First-principles data

When an O atom (bonded to 1 Ga and 2 Zn; 3.88 Å from the defect) at an O vacancy holding one H (charge -1; as H on metal; the missing O was bonded to 1 In and 3 Zn; nearest metals In at 1.4 Å, Zn at 2.2 Å, Zn at 2.4 Å, Zn at 3.0 Å and In at 3.2 Å) in InGaZnO₄ with an amorphous structure is calculated with LAK on r2SCAN geometries (remark: such values missed their lab check; a learned potential made the glass; metals trap two of the electrons, and in HSE06 such forms are almost never as stable as charge +1; includes a lasting rearrangement of the glass), the ¹⁷O C_Q is 4.50 MHz.